- monoclinic Au2Ag8InSb [No. 12], at 10 GPa: TM volume 16.5 Å³ per atom